{"formula": "rhombohedral InAlAsSb", "sg": "R3m", "case": "(11-20) face, 4.3-Å-thick slab", "xc": "PBEsol", "mean distance to the nearest neighbour [Å]": 2.531, "distance between the film's outermost nuclei [Å]": 3.165, "shortest distance between two atoms [Å]": 2.409}
{"formula": "ScZr2C3", "sg": "I4/mmm", "case": "(001) surface, 6.9 Å film", "xc": "LDA", "mean distance to the nearest neighbour [Å]": 2.247, "distance between the film's outermost nuclei [Å]": 4.540, "shortest distance between two atoms [Å]": 2.224}
{"formula": "tetragonal ScInN2", "sg": "P4/mmm", "case": "(110) face, 4.6-Å-thick slab", "xc": "r2SCAN", "mean distance to the nearest neighbour [Å]": 2.201, "distance between the film's outermost nuclei [Å]": 2.383, "shortest distance between two atoms [Å]": 2.112}
{"formula": "hexagonal InGaS2", "sg": "P6_3mc", "case": "free-standing 2D crystal, 2-layer stack", "xc": "PBE+D3(BJ)", "mean distance to the nearest neighbour [Å]": 2.443, "height between the outermost atoms [Å]": 12.90, "mean spacing of the layers [Å]": 7.952}
{"formula": "hexagonal Zr3C2N", "sg": "P6_322", "case": "(10-10) face, 4.9-Å-thick slab", "xc": "PBEsol", "mean distance to the nearest neighbour [Å]": 2.138, "distance between the film's outermost nuclei [Å]": 3.131, "shortest distance between two atoms [Å]": 2.072}
{"formula": "NiAs-type lanthanum monoiodide", "case": "(11-20) face, 4.0-Å-thick slab", "xc": "PBE", "remark": "doubtful: the cell's symmetry or starting geometry may have kept it from a lower structure", "mean distance to the nearest neighbour [Å]": 3.371, "distance between the film's outermost nuclei [Å]": 3.171, "shortest distance between two atoms [Å]": 3.371}
{"formula": "calcium carbide-II", "sg": "C2/c", "case": "(010) face, 6.1-Å-thick slab", "xc": "r2SCAN", "mean distance to the nearest neighbour [Å]": 1.663, "distance between the film's outermost nuclei [Å]": 4.859, "shortest distance between two atoms [Å]": 1.251}
{"formula": "AgFeAs", "sg": "P4/nmm", "case": "(001) surface, 12.0 Å film", "xc": "PBEsol", "remark": "doubtful", "mean distance to the nearest neighbour [Å]": 2.446, "distance between the film's outermost nuclei [Å]": 9.866, "shortest distance between two atoms [Å]": 2.330}
{"formula": "indium phosphide (InP)", "case": "(110) face, 4.2-Å-thick slab", "xc": "PBEsol", "mean distance to the nearest neighbour [Å]": 2.480, "distance between the film's outermost nuclei [Å]": 2.563, "shortest distance between two atoms [Å]": 2.480}
{"formula": "KZn2Ga2", "sg": "P4/nmm", "case": "(100) surface, 6.7 Å film", "xc": "PBE", "mean distance to the nearest neighbour [Å]": 2.750, "distance between the film's outermost nuclei [Å]": 5.039, "shortest distance between two atoms [Å]": 2.433}
{"formula": "Al2AsSb", "sg": "R3m", "case": "(11-20) surface, 4.2 Å film", "xc": "PBEsol", "mean distance to the nearest neighbour [Å]": 2.465, "distance between the film's outermost nuclei [Å]": 2.915, "shortest distance between two atoms [Å]": 2.404}
{"formula": "monoclinic PdNiGeSi", "sg": "P2_1/m", "case": "(010) face, 6.9-Å-thick slab", "xc": "PBEsol", "mean distance to the nearest neighbour [Å]": 2.293, "distance between the film's outermost nuclei [Å]": 5.291, "shortest distance between two atoms [Å]": 2.211}
{"formula": "orthorhombic TiNbSi4", "sg": "F222", "case": "(110) face, 6.2-Å-thick slab", "xc": "PBEsol", "mean distance to the nearest neighbour [Å]": 2.439, "distance between the film's outermost nuclei [Å]": 5.551, "shortest distance between two atoms [Å]": 2.367}
{"formula": "orthorhombic Cd2ZnSeTe2", "sg": "Imm2", "case": "(010) face, 6.5-Å-thick slab", "xc": "LDA", "mean distance to the nearest neighbour [Å]": 2.588, "distance between the film's outermost nuclei [Å]": 4.911, "shortest distance between two atoms [Å]": 2.440}
{"formula": "rhombohedral Fe2Ni2AsP", "sg": "R-3m", "case": "(11-20) face, 5.6-Å-thick slab", "xc": "PBEsol", "mean distance to the nearest neighbour [Å]": 2.205, "distance between the film's outermost nuclei [Å]": 4.243, "shortest distance between two atoms [Å]": 2.168}
{"formula": "tetragonal TiTaC2", "sg": "P4/mmm", "case": "(110) face, 6.6-Å-thick slab", "xc": "r2SCAN", "mean distance to the nearest neighbour [Å]": 2.147, "distance between the film's outermost nuclei [Å]": 4.513, "shortest distance between two atoms [Å]": 2.079}